According to LDA, tetragonal Ru₅Be₃ (I4/mcm) has a net magnetic moment of 0.00 μB per atom.
At the r²SCAN level, tetragonal SrTcGe (P4/nmm) (remark: the magnetic order is undecided) shows a net magnetic moment of 0.00 μB per atom.